compound & symmetry & method & energy of mixing from MgO and CdO in the Fm-3m structure [meV/atom] \\
\hline
ordered Mg0.5Cd0.5O & P4/mmm & PET-OMat-S (machine-learned potential) & 141.1 \\